{"compound": "diamond cubic Si", "space_group": "Fd-3m", "system": "interstitial N next to interstitial O, charge 0, spin 1/2, about Cs symmetry, nucleus: Si with 4 Si at 2.36 to 2.43 Å, 5.63 Å from the atom with the most spin", "method": "HSE06", "remark": "this charge is never the stable one; the isotropic part lacks core polarization", "eigenvalue of A(²⁹Si) closest to zero [MHz]": -79.6, "middle principal silicon-29 HFC value by magnitude [MHz]": -80.3, "largest-magnitude principal value of the ²⁹Si hyperfine tensor [MHz]": -97.0}
{"compound": "4H-SiC", "system": "point defect Al_Si, 4H polytype, charge 0, spin 1/2, on the hexagonal site of Si, about C1 symmetry, nucleus: Si with 4 C at 1.86 to 1.90 Å, 1.86 Å from the atom with the most spin", "method": "HSE06", "remark": "the cell is far too small for this state; sensitive to the k-mesh; rough, as it's sensitive to the k-mesh; the isotropic part lacks core polarization", "eigenvalue of A(²⁹Si) closest to zero [MHz]": 12.0, "middle principal silicon-29 HFC value by magnitude [MHz]": 16.5, "largest-magnitude principal value of the ²⁹Si hyperfine tensor [MHz]": 17.1}
{"compound": "β-Si₃N₄", "space_group": "#176", "system": "point defect N_Si, charge -2, spin 1/2, about C1 symmetry, nucleus: Si with 4 N at 1.72 to 1.78 Å, 2.6 Å from the atom with the most spin", "method": "HSE06", "remark": "the isotropic part lacks core polarization", "eigenvalue of A(²⁹Si) closest to zero [MHz]": 2.75, "middle principal silicon-29 HFC value by magnitude [MHz]": 4.43, "largest-magnitude principal value of the ²⁹Si hyperfine tensor [MHz]": 5.65}
{"compound": "α-quartz SiO₂", "system": "point defect Fe_Si, charge -1, spin 5/2, about C2 symmetry, nucleus: Si with 4 O at 1.58 to 1.63 Å, 3.15 Å from the atom with the most spin, mean of 2 alike", "method": "HSE06", "remark": "the isotropic part lacks core polarization", "eigenvalue of A(²⁹Si) closest to zero [MHz]": -4.99, "middle principal silicon-29 HFC value by magnitude [MHz]": -5.30, "largest-magnitude principal value of the ²⁹Si hyperfine tensor [MHz]": -7.31}